First-principles data

Compound & Case & Theory & Remark & Harmonic freq. (intensity-weighted avg.) [cm⁻¹] \\
\hline
α-cristobalite SiO2(101) slab bearing 4.9 single silanols (≡Si-OH) per square nanometer of surface & band of the rock of CH3 bonded to Si (the highest in wavenumber of 3 such; 3 modes per cell) at the reacting site before the step O-SiMe3* + Al2Me6 → O-Al2Me5* + SiMe4 (earlier: SiMe3(NMe2) binds at O-H and loses NMe2 as HNMe2), 1.6 nm² cell & rev-vdW-DF2 & such values missed their lab check in r2SCAN+rVV10 & 841 \\